Simulation summary

bare monoclinic HfO₂(001) substrate, ordered monolayer of the sulfonic acid C6H6O3S (R-SO3H → RSO3* + H*, R = phenyl, H* on a surface anion), packing density 2.53 molecules/nm², 2 per supercell by rev-vdW-DF2 (remark: not checked against measurements; the surface may rebuild to a lower form; includes a rearrangement of the surface) → reaction energy per molecule relative to the uncoated surface and gas-phase molecules (negative = favorable) -3.09 eV, grafting energy per unit area from the vapour onto the ungrafted surface (negative = favourable) -7.8 eV/nm²
bare C54-phase TiSi₂(001), surface Ti atom (bonded to 8 Si, and to Cl and Sn of the adsorbate; level with the adsorbate-free surface's top heavy atom; one of 2 alike) beside reacted SnCl4 (split into Cl2Sn (on Si and Ti) and 2 × Cl (on Ti)), adsorption density 0.64 nm⁻² by PBEsol ΔSCF on r²SCAN+rVV10 geometries (remark: its lab check passed, but had no case like this; the thin slab distorts; the surface is metastable, as it has a lower form; other products may be lower) → EB(Ti 2p3/2) − EB(substrate Ti 2p3/2) 0.73 eV
4H-SiC, fluorine–silicon complex (Fᵢ–Si_C), C_h site, net magnetic moment 1 μB when the charge is 0 and 0 μB when it is -1 by HISS (remark: one charge is never the lowest (negative U); from an extrapolated curve; such barriers missed their lab check, and real ones can be far lower) → classical hole capture barrier at charge -1 from the configuration coordinate diagram 0.34 eV
MeCp-covered Ir(100), slab cell with a surface area of 1.86 nm² by rev-vdW-DF2 (remark: a forced packing, past saturation) → Φ at 3.2 adsorbates per nm² 3.60 eV, average QTAIM (Bader) charge per adsorbate at 3.2 nm⁻² -0.33 e
bixbyite In2O3 (space group Ia-3), Au on In's site, charge +1, spin 1/2, on the In site with 6 O at a mean 2.18 Å, about Ci symmetry, nucleus: Au with 6 O at 2.03 to 2.27 Å, part of the defect and with the most spin by r²SCAN on HSE06 geometries (remark: this charge is never the stable one) → net unpaired spin inside the atomic Voronoi polyhedron 0.373 electrons
diamond cubic Si (space group Fd-3m), Au on Si's site next to interstitial C, net spin 1 μB at charge 0 and 0 μB at charge -1 by DD-r²SCAN (remark: the spin is unsure; the same atoms are lower as another defect; may be a broken-symmetry spin state) → E(0/−) - E_VBM 0.56 eV, E_CBM - E(0/−) 0.59 eV
α-cristobalite SiO₂(101) surface with 4.9 single silanol groups per nm², band of the symmetric N-C stretch of CH3 bonded to N (3 modes per cell) at the reacting site after the step O-H* + HfCp(NMe2)3 → O-Hf(NMe2)3* + CpH, 1.6 nm² per periodic cell by DFT-PBEsol (remark: not checked against measurements; the product may have lower forms; rough, from few k-points) → infrared intensity per cell, sum of the two in-plane polarizations 430 km/mol
aluminum substituting for gallium together with added fluorine near the amorphous HfO₂/amorphous InGaZnO₄ interface, a-InGaZnO₄ side of interface 1, d = 2.9 Å by DFT-r2SCAN (remark: one site in one model; involves a charge at which the stack's own anions bond to each other; its depth differs with its charge; the same calculation in HSE06 missed its lab check) → (+1/-1) charge transition level above the a-InGaZnO₄ VBM 0.44 eV
Ge on Ta's site in amorphous Cu50Ta50, mean over sites by DFT-r2SCAN (remark: not checked against measurements; a learned potential made the glass; only 1 site gave a value; sites were chosen for an easy hop of the host's atom) → binding energy with an adjacent tantalum vacancy, positive when binding is favorable -0.16 eV, migration barrier into a neighboring Ta vacancy 0.36 eV
tetragonal (P42/nmc) Hf0.5Zr0.5O2 with Si on 6.25% of the cation sites and Ce on 6.25% of the cation sites, stress-free, one quasi-random Hf14Zr14Si2Ce2O64 cell by DFT-HSE06 (remark: not checked against measurements; the tetragonal cell is distorted, and is tetragonal only on average) → shortest pseudocubic lattice parameter 5.061 Å, bpc (apc ≤ bpc ≤ cpc) 5.085 Å, longest pseudocubic lattice parameter 5.268 Å
(001)-oriented polar orthorhombic Hf₀.₅Zr₀.₅O₂ (space group Pca2_1) between short-circuited nitrogen-terminated TiN(111) electrodes, 8 cation planes thick, ordered alloy, rock-salt TiN strained to fit the film, abrupt single-domain model, polarization counted from cubic fluorite, with 1/2 H added for each outermost cation at its top interface, polarized away from the top interface, at the interface that the polarization points away from by r²SCAN+rVV10 (remark: not checked against measurements; an electrode reconstructed; the film reconstructed here) → interface distance d from the film's terminal cations to the electrode's first atomic layer 3.65 Å, buckling of the first electrode layer 0.24 Å, areal charge density σ of the nearer electrode half from Bader analysis 1.30 e/nm², mean H Bader charge (outermost H sites of the film) 0.46 e, mean O Bader charge (outermost O sites of the film) -1.28 e, max. height of film H above the film's terminating cation layer 2.76 Å
the reaction MoI4* → MoI3* + I* on Mo(110) precovered with 10.7 H per nm², 1.12 nm² cell by RPBE//rev-vdW-DF2 (remark: it may split as it lands; the barrier may be too high, as the path starts above the reactants' lowest state) → transition-state energy relative to the adsorbed reactant 0.67 eV
initially bare amorphous InGaZnO4, then modified (added HCl: 6.0 per nm²), recoil ejection of H2O from the surface, kick along the outward normal to the group H2O as a whole, which has 1 O-Ga bond to the surface and whose O lies 1.87 Å below the highest atom, 1.16 nm² cell at 0 K by r²SCAN molecular dynamics (remark: not checked against measurements; may be off, as the trajectory didn't conserve energy well; a learned potential made the glass; the threshold for a recoil of one of its atoms alone could be quite different) → threshold recoil energy Eth 2.79 eV, recoil threshold energy normalised by the frozen-atom removal energy 1.02
gas-phase dissociative electron attachment e⁻ + ScCl2(OtBu) → ScCl(OtBu)⁻ + Cl by ωB97M-V//ωB97X-D3(BJ) (remark: not checked against measurements) → minimum energy thermochemically required for the reaction at 0 K 4.21 eV
θ-Al2O3 (space group C2/m), Ga on Al's site next to N on O's site, charge 0, spin 1/2, on the Al site with 4 O at a mean 1.77 Å and the O site with 3 Al at a mean 1.79 Å, about C1 symmetry, nucleus: Al with 3 O at 1.75 to 1.79 Å and 1 N at 1.82 Å, 1.82 Å from the atom with the most spin by DD-PBE0 on HSE06 geometries (remark: the isotropic part lacks core polarization) → ²⁷Al isotropic hyperfine coupling constant -35.4 MHz, ²⁷Al anisotropic hyperfine constant b (A∥ = a + 2b) -0.79 MHz
Co(CO)₃(NO) adsorbed on the N(CH₃)₂-precovered Si-terminated CoSi₂(111) surface (2.7 N(CH₃)₂/nm²), slab cell with a surface area of 1.12 nm² by rev-vdW-DF2 (remark: this method missed its lab check on clean surfaces) → adsorption energy, with more negative values meaning stronger binding -0.59 eV, change in adsorbate binding energy from the clean surface (positive = weakened, negative = strengthened) -0.20 eV
bare anatase TiO2(101), C atom (bonded to 3 H and Si; one of 2 alike) of intact adsorbed SiMe2(NMe2)2, coverage 0.86 per nm² by HSE06 ΔSCF on r²SCAN+rVV10 geometries (remark: not checked against measurements) → C 1s BE shift referenced to C attached to 3 H and one Si in BDMADMS vapor 0.27 eV
the reactant complex of the gas-phase protolysis Ta(CH3)2Cl2I + HI → Ta(CH3)Cl2I2 + CH4, singlet by ωB97X-D3(BJ) → distance between the H and C atoms that become bonded in the reaction 3.59 Å, H-C MBO (bond formed on reaction) 0.00
wurtzite GaN (space group P63mc), Ca on Ga's site next to Sc on Ga's site, charge 0, spin 1/2, about C1 symmetry, nucleus: Ga with 4 N at 1.92 to 1.96 Å, 1.96 Å from the atom with the most spin, the lower in isotropic coupling's size of 2 such by DFT-HSE06 (remark: the isotropic part lacks core polarization) → isotropic hf interaction constant a of ⁶⁹Ga -95.4 MHz, ⁶⁹Ga anisotropic hyperfine parameter b (A∥ = a + 2b) 1.29 MHz
2H-MoS₂ (space group P6₃/mmc), tantalum–nitrogen complex (Ta_Mo–N_S), 2H polytype, at the measured lattice, charge 0, atom: Ta with 1 N at 2.02 Å and 5 S at 2.45 to 2.49 Å, part of the defect by PBEsol ΔSCF on r²SCAN geometries (remark: such values missed their lab check, which had only other elements; the frozen core may make Ta's shifts 10 to 20% too large) → Ta 4f core-level shift with respect to Ta_Mo in the -1 charge state 0.37 eV
CHOH adsorbate on Ru(0001) predosed with 1.3 dmbd per square nanometre, 1.59 nm² cell, dmbd: 2,3-dimethylbutadiene by RPBE//rev-vdW-DF2 (remark: the same calculation in rev-vdW-DF2 missed its lab check on clean surfaces; an adsorbed state may be short-lived) → formation energy w.r.t. CH₄(g) + H₂O(g) + H₂(g) 2.08 eV
reaction Rh(EtCp)(chd)* → Rh(cyclo[CH2CHCHCHCHCH])(EtCp)* + H* on Rh(211) precovered with 7.3 CO per nm², 1.78 nm² cell, chd: 1,3-cyclohexadiene by harmonic transition-state theory on r²SCAN+rVV10//rev-vdW-DF2 (remark: the same calculation in rev-vdW-DF2 missed its lab check on clean surfaces' barriers; the barrier may be far too high, as the path may not begin at the reactant's lowest pose; the barrier may be too low, as DFT didn't follow the whole path; the slab's lower magnetic state isn't used; may be too fast, as any rise to the separated fragments isn't counted) → log₁₀ of the forward rate constant kf (s⁻¹) at 200 °C -3.1, log₁₀ of the forward rate constant kf (s⁻¹) at 300 °C -0.3, log₁₀ of the forward rate constant kf (s⁻¹) at 400 °C 1.7, log10 of the reactive uptake coefficient at 300 °C, excluding site blocking by the layer 0.0
gaseous MnH(CO)4, name: tetracarbonylhydridomanganese by ωB97M-V//ωB97X-D3(BJ) (remark: not checked against measurements) → vertical electron affinity 1.62 eV
Ta on Pd's site in amorphous Pd80Si20, mean over sites by DFT-r2SCAN (remark: not checked against measurements; a learned potential made the glass; some hops differ from the host atom's; sites were chosen for an easy hop of the host's atom) → binding energy with an adjacent palladium vacancy, positive when binding is favorable -0.17 eV
gas-phase dissociation W(CO)5(thf) → W(CO)4(thf) + CO, thf: tetrahydrofuran by B2GP-PLYP-D3(BJ)//ωB97X-D3(BJ) (remark: not checked against measurements) → energy required to break the bond at T = 0 K 1.71 eV
a-In-Ga-O (cation ratio In:Ga = 2:1), O atom (bonded to 2 In and 1 Ga; 3.25 Å from the defect) at an O vacancy (charge 0; the missing O was bonded to 3 In; nearest metals In at 1.6 Å, In at 1.9 Å, In at 2.3 Å, In at 3.3 Å and In at 3.5 Å) by HSE06 on r²SCAN geometries (remark: such values missed their lab check; a learned potential made the glass) → C_Q (e²qQ/h) of ¹⁷O 5.19 MHz
commensurately grown Si₀.₅Ge₀.₅ on the (001) surface of silicon, Si atom (bonded to 2 Si at 2.36 Å and 1 Ge at 2.47 Å; 2.1 Å from the defect's centre; 0.7 Å into the Si from the interface) at a Ge vacancy (charge -1; spin moment 1 μB; 0.7 Å into the Si0.5Ge0.5 from the interface) in a stack by PBEsol ΔSCF on HSE06 geometries (remark: atoms' shifts narrowly missed their lab check; one small model of the interface; includes a wider rearrangement of the stack; atoms move off their sites; the frozen core made Si's shifts 12% too large in test molecules; includes this model's interface dipole) → silicon 2p chemical shift excluding final-state screening, referred to the average photoemission line inside the Si₀.₅Ge₀.₅ without the defect -0.36 eV, Si 2p final-state shift vs. the average peak position in the interior of the pristine Si₀.₅Ge₀.₅ -0.36 eV
C-type Y₂O₃, vacancy–aluminum complex (V_O–Al_Y), charge 0, C1 symmetry, local vibrational mode: the only one found about its light atoms, mostly of atoms other than the defect's Al by DFT-r2SCAN (remark: may lie within the host's longitudinal optical band) → fractional contribution to the kinetic energy of the mode from one oxygen atom located 1.84 Å from the defect aluminum 0.18, mode KE fraction on one nearby O 0.17, fractional contribution of the defect's aluminum atom to the kinetic energy of the mode 0.07, fractional contribution to the kinetic energy of the mode from one oxygen atom located 1.85 Å from the defect aluminum 0.03
free-standing (110) slab of tetragonal (P42/nmc) ZrO₂ with 6 cation layers, (a, b, c) = (3.6, 3.6, 5.2) Å for indexing, 2:1 F-for-O exchange on both faces, 1 O replaced per face per 26 Å² cell by one-shot HSE06 on r²SCAN+rVV10 orbitals and geometries (remark: not checked against measurements; the bare film is only metastable; it may have no barrier to the lower form; only metastable) → formation energy of the F-substituted slab from the clean slab and HF with loss of H₂O, per O replaced by 2 F (negative if favourable) -2.497 eV, ionization energy shift with respect to the bare film (referenced to the bulk band edge, average of both faces) 0.41 eV
wurtzite AlN with Mg on 25% of the cation sites and Zr on 25% of the cation sites, with the dopants confined to every second basal plane, stress-free, Al24Mg12Zr12N48 cell, uniform polarization reversal through the layered hexagonal structure by r²SCAN+rVV10 (remark: this method missed its lab check; real films switch at far lower fields) → homogeneous-switching coercive field from the path's steepest slope, forward 10.8 MV/cm, theoretical intrinsic coercivity from the steepest slope of the polarization-reversal path, backward 10.9 MV/cm
a-Ga-Zn-O (cation ratio Ga:Zn = 1:5), O atom (bonded to 2 Ga and 1 Zn; 3.62 Å from the defect) at interstitial H (charge -1; as H on metal; nearest metals Zn at 1.6 Å, Zn at 1.7 Å, Zn at 3.1 Å, Zn at 3.5 Å and Ga at 3.5 Å) by LAK on r²SCAN geometries (remark: such values missed their lab check; a learned potential made the glass; usually not the lowest form at this charge; includes a lasting rearrangement of the glass) → C_Q (e²qQ/h) of ¹⁷O 4.89 MHz
bare (0001)-oriented β-Si₃N₄ surface, surface N atom (bonded to H and 2 Si; 0.3 Å below the adsorbate-free surface's top heavy atom) beside reacted SiH(NMe2)3 (split into C6H18N3Si (on N and Si) and H (on N)), adsorption density 0.67 nm⁻² by r²SCAN on r²SCAN+rVV10 geometries (remark: the surface is metastable, as it has a lower form; other products may be lower) → N Bader charge (ground state) -1.96 e, atoms-in-molecules (AIM) charge on N with the core vacancy present and its charge counted -1.54 e